Calculations on H₃PO₄ attack on a GaCl₂(H₂O)-OGa(OH)₂(H₂O) cluster representing Ga₂O₃ with Ga–O bond rupture in aqueous medium (3 extra explicit H2O, [etchant] = 1 M, incoming ligand coordinates to the metal first) with LC-ωPBE-D3(BJ)/SMD//B3LYP-D4 (remark: this method missed its lab check; a structure keeps a stray imaginary mode; the metal has fewer neighbors than in many solids, so may react far more easily than its film; the metal may hold too few waters; ωB97M-V's barriers on metals are below measured ones; forms with a further bridge, which can be much lower, were left out) yield a Gibbs energy barrier at 25 °C (largest rise from the reactants or any minimum reached first) of 37.9 kJ/mol and a log10 of the Eyring rate per bond in s⁻¹ (25 °C, 1 mol/L of etchant) of 6.2. With rev-vdW-DF2, we obtain for the reaction Ir(C2H4)2(acac)* → Ir(CH3C(O)CC(CH3)O)(C2H4)2* + H* on Ir(111) precovered with 5.6 NH per nm² (1.61 nm² cell, acac: acetylacetonate) (remark: the layer has a lower arrangement that the search missed; the layer rearranges into a higher form than its reference, and a lower one may exist; the search may have missed a lower arrangement of the layer) a C-H distance in the transition state (breaking bond) of 1.51 Å, a magnitude of the transition state's imaginary frequency (rigid slab) of 751 cm-1, a net Bader charge on the adsorbate in the transition state of -0.56 e and a zero-point correction to the forward barrier of -0.23 eV. With PW6B95-D3(BJ)//ωB97X-D3(BJ), we obtain for the abstraction reaction Cu(dmap)2 + OH -> Cu(CH₃N(CH₃)CH₂C(CH₃)O)(dmap) + H₂O (gas phase) (dmap: 1-dimethylamino-2-propoxide) (remark: the same calculation in ωB97M-V missed its lab check on activation energies; spin-contaminated) an activation enthalpy at 298 K (from separated reactants, singlet path) of -55.2 kJ/mol. With HSE06 hybrid DFT, we obtain for Bi on C's site in B4C (Cm) (on the 2a site with 6 B neighbours at a mean 1.74 Å) (remark: spin-orbit coupling matters here, and is left out; the host's gap may be too narrow; this method missed its lab check) a transition level above valence band (+1/-1) of 2.85 eV and a transition level below conduction band (+1/-1) of 0.95 eV. Calculations on an iron substitutional on beryllium (Fe_{Be}) in wurtzite BeO (P6₃mc) (dopant-favourable growth limit, (Δμ_Fe, Δμ_Be) = (0, -3.06) eV with respect to the elements) with r2SCAN with HSE06 band edges (remark: a lower state may be missing; the defect may not keep this charge in a larger cell; an unsure finite-size correction; not checked against measurements) yield a formation energy with Fermi level at valence band top (charge +3) of -1.86 eV. Calculations on the 9 non-hydroxyl O atoms (those within 4 Å of the defect) at interstitial H (charge -1; as a hydroxyl; nearest metals Zn at 2.4 Å, Zn at 2.4 Å, Zn at 2.6 Å, Zn at 2.7 Å and Zn at 3.2 Å) in amorphous GaZnO_x (Ga/Zn = 1/1) with r2SCAN meta-GGA (remark: not checked against measurements; a learned potential made the glass; metals trap two of the electrons; includes a lasting rearrangement of the glass; without the cell's charged background, about 0.2 eV higher per unit of positive charge) yield a mean initial-state O 1s binding-energy shift (relative to the same atoms without the defect) of 0.12 eV. Calculations on the elementary step SiH₂I₂* → SiH₂I* + I* on the Ni/Si-terminated NiSi(111) surface precovered by 1.9 acac nm⁻² (1.54 nm² cell, acac: acetylacetonate) with harmonic transition-state theory on r2SCAN+rVV10//rev-vdW-DF2 (remark: the same calculation in rev-vdW-DF2 missed its lab check on clean surfaces' barriers; any barrier to entering the layer is left out; no saddle was found on the path) yield a log10 of the reaction probability per collision from the gas (300 °C, if the layer doesn't block it) of -0.1. Calculations on O_P at the (110) APB in GaP (F4̄3m) (after shear displacement parallel to the boundary plane, starting from the ideal structure, defect charge q = +1) with HSE06 on r2SCAN geometries (remark: not checked against measurements; the cell has little or no gap; the reference site may not be converged; the charge may not stay on the guest) yield a segregation energy (on the site nearest the fault plane, negative if bound) of 0.773 eV and a segregation energy (on the lowest site near the fault, negative if bound) of -0.299 eV. With r2SCAN meta-GGA, we obtain for an O atom (bonded to 2 In and 1 Zn; to 3 In and 1 Zn without the defect; 2.20 Å from the defect) at interstitial H (charge -1; as H on metal; nearest metals In at 1.8 Å, In at 1.9 Å, In at 2.8 Å, Ga at 3.1 Å and In at 3.5 Å) in amorphous In-Ga-Zn oxide (In:Ga:Zn = 5:1:6) (remark: such values missed their lab check; a learned potential made the glass; usually not the lowest form at this charge; includes a lasting rearrangement of the glass) a quadrupole coupling C_Q of ¹⁷O of 3.95 MHz and a field-gradient asymmetry η of 0.24. Calculations on the reaction of Mo(OH)₂F₄ with H₂O to form Mo(OH)₃F₃ and HF in the gas phase with PW6B95-D3(BJ)//ωB97X-D3(BJ) (remark: the same calculation in ωB97M-V missed its lab check on activation energies) yield an activation enthalpy at 298 K (from separated reactants, singlet path) of 46.0 kJ/mol. Calculations on a palladium substitutional on germanium (Pd_{Ge}) in alpha-quartz GeO₂ (P3₁21) with DD-RSH-CAM yield a distance from the Pd atom to its nearest neighbour, O (charge -1) of 1.91 Å, a displacement of the Pd atom from the lattice site (charge -1) of 0.44 Å, a distance from the Pd atom to its nearest neighbour, O (charge -2) of 1.99 Å, a displacement of the Pd atom from the lattice site (charge -2) of 0.05 Å, a distance from the Pd atom to its nearest neighbour, O (charge -4) of 2.00 Å and a displacement of the Pd atom from the lattice site (charge -4) of 1.22 Å. With HSE06 hybrid DFT, we obtain for Br at the As position in cubic ordered AlSb0.125As0.875 (No. 216) (ordered alloy, 24g site, 4 Al neighbours at a mean 2.47 Å) a transition level above valence band (+2/0) of 1.13 eV and a transition level below conduction band (+2/0) of 0.53 eV. With r2SCAN+rVV10, we obtain for the reaction O-H* + O-Sn(NMe2)3* → (O)2Sn(NMe2)2* + HNMe2 (later ligand exchange; following O-H* + Sn(NMe2)4 → O-Sn(NMe2)3* + HNMe2; the grafted Sn is bonded to two O and one OH of the surface) on hydroxylated m-HfO₂(001) with 7.6 bridging OH per nm² (slab area 1.06 nm² per cell) a highest occupied level of the slab (before the step, relative to vacuum) of -4.72 eV, a lowest unoccupied level of the slab (before the step, relative to vacuum) of -2.11 eV and a change in the cell's outward dipole (at the transition state, from the surface before the step) of 0.25 e Å. Calculations on a Zn atom (with a share of the trapped electrons; neighbours O at 1.88, 1.97 and 2.13 Å; nearest metal In at 2.50 Å; 1.91 Å from the defect) at an O vacancy with one H 3.4 Å away (charge -1; as H on metal; the missing O was bonded to 4 Zn; the metals nearest to the vacant site are In at 1.8 Å, Zn at 1.9 Å, Zn at 1.9 Å, Zn at 2.7 Å and Zn at 3.1 Å) in amorphous InZnO_x (In/Zn = 1/3) with r2SCAN meta-GGA (remark: not checked against measurements; a learned potential made the glass; it may ionize in a larger cell; metals trap two of the electrons, and in HSE06 such forms are almost never as stable as charge +1; without the cell's charged background, about 0.2 eV higher per unit of positive charge; with the core hole its sign may differ) yield an initial-state Zn 1s binding-energy shift (relative to its element's mean in the defect-free film) of 0.69 eV and an initial-state Zn 1s binding-energy shift (relative to the same atom without the defect) of 0.39 eV. With HSE06 hybrid DFT, we obtain for a beryllium substitutional on gallium next to a magnesium substitutional on gallium (Be_{Ga}–Mg_{Ga}) in GaN (total magnetic moment 1 μB for q = +1 and 0 μB for q = 0) (remark: one charge is never the lowest (negative U); the spin is unsure; from an extrapolated curve; such barriers missed their lab check, and real ones can be far lower) a Marcus capture barrier (electron capture at charge +1) of 0.64 eV and a Marcus capture barrier (hole capture at charge 0) of 0.09 eV. With RPBE//r2SCAN+rVV10, we obtain for the reaction Ga(CH3)2* → GaCH3* + CH3* (decomposition of an adsorbed fragment; the group's CH3 moves to a surface Ga atom that is three or more bonds from its site, and its Ga atom bonds to a surface Sb atom that is two bonds from its site) at two bonded surface atoms (Ga-CH3 and Sb-Ga(CH3)2) on GaSb (110) surface, otherwise clean (periodic surface cell, 1.58 nm²) (remark: r2SCAN+rVV10 missed its lab check on barriers; a lower path may exist) an activation barrier (largest rise from a minimum to a saddle) of 0.97 eV and a reverse barrier of 0.37 eV. Calculations on a C atom (in a molecule with no bond to the surface; bonded to 3 H and C) of intact adsorbed BuPO3H2 on α-cristobalite SiO₂(101) surface with 2.4 OSi(CH3)3 and 2.4 OH groups per nm² (adsorbed at a surface density of 0.61 × 10¹⁴ per cm²) with r2SCAN on r2SCAN+rVV10 geometries (remark: one of several forms of this termination) yield a Bader charge of C (ground state) of 0.07 e, a Bader charge of C (with the core hole, counting its charge) of -1.09 e and an adsorbate's gain of Bader electrons with the core hole (which overstates the charge transfer) of 0.05. Calculations on lithium diffusion by exchange with a vacancy in TiB₂ (P6/mmm) (substitutional on the Ti site, paired with a Ti vacancy, chemical potentials limited by the elemental phases or spontaneous vacancy formation, competing compounds neglected) with optB86b-vdW on r2SCAN geometries (remark: the same calculation in r2SCAN missed its lab check; may not be converged with the cell's size; diffusion in real samples may be far faster) yield an activation energy of diffusion with equilibrium vacancies (Ti-rich) of 10.60 eV and an activation energy of diffusion with equilibrium vacancies (B-rich) of 7.31 eV. Calculations on a silicon-on-carbon antisite next to a fluorine interstitial (Si_{C}–Fᵢ) in 4H-SiC (P6₃mc) (4H polytype, charge 0, spin 1/2, on the hexagonal site of C, about Cs symmetry, nucleus: Si with 3 C at 1.87 to 1.88 Å and 1 Si at 2.18 Å, 2.18 Å from the atom with the most spin, mean of 2 alike) with HSE06 hybrid DFT (remark: this charge is never the stable one; the isotropic part lacks core polarization) yield an isotropic ²⁹Si hyperfine coupling a of -4.46 MHz and an axial ²⁹Si hyperfine coupling b (A∥ = a + 2b) of -2.99 MHz. With r2SCAN meta-GGA, we obtain for an O atom (bonded to 1 In, 2 Ga and 1 Zn; 2.78 Å from the defect) at interstitial H (charge -1; as H on metal; nearest metals Ga at 1.7 Å, Ga at 1.9 Å, Ga at 2.8 Å, Ga at 2.9 Å and In at 3.3 Å) in In-Ga-Zn oxide (amorphous, 3:2:1 metal atomic ratio) (remark: not checked against measurements; a learned potential made the glass; usually not the lowest form at this charge; without the cell's charged background, about 0.2 eV higher per unit of positive charge; with the core hole its sign may differ) an initial-state O 1s binding-energy shift (relative to its element's mean in the defect-free film) of 0.31 eV and an initial-state O 1s binding-energy shift (relative to the same atom without the defect) of -0.10 eV. Calculations on the band of the O-C stretch of CH3 bonded to O (one mode per cell) at the reacting site before the step OMe* → H2C=O* + H* (earlier: OMe is adsorbed alone) on adsorbate-free Ru(0001) (supercell cross-section 1.0 nm²) with r2SCAN+rVV10 (remark: such values missed their lab check in r2SCAN+rVV10) yield a harmonic wavenumber of 1006 cm-1 and a harmonic wavenumber with D in place of H of 990 cm-1. With HSE06+rVV10 on r2SCAN+rVV10 geometries, we obtain for single Re atom on free-standing monolayer 1H-WS₂ with a V_WS3 vacancy complex (one W and three neighbouring S, cut from the upper face) (remark: the same calculation in r2SCAN+rVV10 missed its lab check) a binding energy (at its deepest site, against the free atom, positive if bound) of 8.44 eV and an energy relative to an adatom on the pristine sheet (at its deepest site) of -7.61 eV. Calculations on a Si atom (in H6NSi3; bonded to 2 H and N, and to 3 Pd of the surface; one of 3 alike) of reacted trisilylamine (split into H6NSi3 (on Pd) and 3 × H (on Pd)) on adsorbate-free Pd(111) (adsorbed at a surface density of 0.95 × 10¹⁴ per cm²) with PBEsol ΔSCF on r2SCAN+rVV10 geometries (remark: its lab check passed, but had no case like this; other products may be lower) yield a core-level Si 2p3/2 binding energy (from the Fermi level, calibrated to one measured line) of 100.19 eV. With r2SCAN+rVV10, we obtain for a 6-atom In cluster on β-Si3N4(10-10) with 4.5 NH2 and 4.5 NH per nm² (unreacted with the surface) (remark: this method missed its lab check; the flat form may be barely stable, or a saddle; the flat form isn't level) an energy of the heaped or upright form less the flat-lying form of -1.07 eV. Calculations on gallium on the silicon site near the interface of SiO₂ on polar-face GaN (1.3 Å into amorphous SiO₂ from interface 2 (N face, (0001̄), of GaN), site bonded to 1 N + 3 O) with TASK (remark: one site in one model; shallow levels aren't counted) yield a stable charge with the Fermi level at the VBM of GaN of 1 e and a stable charge with the Fermi level at the CBM of GaN of -1 e. With r2SCAN+rVV10, we obtain for the etch step CF3I(g) → CF3 (on 1 O) + I (on 1 Al), with the surface's O-Al and O-Al formed, and O-Al parted (CF3I breaking its C-I bond) on unpassivated surface of amorphous Al₂O₃ (supercell cross-section 1.11 nm²) (remark: one patch of a glass that a learned potential made) a zero-point correction to the activation barrier (from the adsorbed state) of -0.01 eV, a zero-point correction to the transition-state energy (relative to the separated reactants) of 0.00 eV, a zero-point correction to the adsorption energy before reaction of 0.01 eV and a zero-point correction to the reaction energy (from the separated reactants to the product) of 0.03 eV. Calculations on atomic Cl adsorbed on Si-terminated MnP-type RhSi(011) (axes b < a < c) precovered with 4.4 PF3 per nm² (cell cross-section 1.58 nm^2) with RPBE//rev-vdW-DF2 (remark: the same calculation in rev-vdW-DF2 missed its lab check on clean surfaces) yield an adsorption energy (negative if bound) of -2.67 eV and a change in adsorption energy from the clean surface (positive if weaker) of 0.62 eV. Calculations on the reaction MoCp2Cl2* + Al(CH3)3* → MoCp2Cl* + Al(CH3)3Cl* on Mo(110) with harmonic transition-state theory on RPBE//rev-vdW-DF2 (remark: a pose with a barely broken bond is lower; an adsorbate's ring lies on the surface, and has nearly left its metal; the barrier may be far too high, as the path may not begin at the reactant's lowest pose; only an estimate, as no saddle converged) yield a log10 of the backward rate constant in s⁻¹ (300 °C, per site at unit coverages) of -9.7. With CCSD(T)//ωB97X-D3(BJ), we obtain for gaseous VCl3(OEt) (name: trichloro(ethoxo)vanadium) (remark: not checked against measurements; a large triples correction) a vertical ionization energy of 8.45 eV, an adiabatic ionization energy of 8.15 eV, a vertical electron affinity of 2.50 eV, an adiabatic electron affinity of 3.08 eV and an anion vertical detachment energy of 3.57 eV. Calculations on Pt on Zn's site in wurtzite ZnO (P63mc) (charge -1, spin 1/2, about Cs symmetry, nucleus: Zn with 4 O at 1.95 to 2.02 Å, 3.73 Å from the atom with the most spin) with DD-PBE0 on HSE06 geometries yield a quadrupole coupling eQVzz/h of ⁶⁷Zn of 9.87 MHz and a net spin on the atom (in its Voronoi cell) of 0.007 electrons. With HSE06 hybrid DFT, we obtain for a silicon substitutional on boron next to a boron monovacancy (Si_{B}–V_{B}) in c-BN (charge -1, spin 1/2, about Cs symmetry, nucleus: N with 4 B at 1.56 to 1.59 Å, 2.43 Å from the atom with the most spin) a net p spin on the atom (in its PAW sphere) of 0.032 electrons. With rev-vdW-DF2, we obtain for SiH2I adsorbed on Si-terminated NbSi2(10-12) precovered with 13.7 Si per nm² (1.53 nm² cell) (remark: the layer has a lower arrangement that the search missed) a net Bader charge on the adsorbate of -0.05 e, a work function change on adsorption of -0.10 eV and a highest harmonic wavenumber of the adsorbate of 2153 cm-1.